Crystal; Space group; Functional; Shear elastic modulus [GPa]; Modulus of elasticity [GPa]
BiIn₂As; P4̄m2, no. 115; r²SCAN+rVV10; 21; 54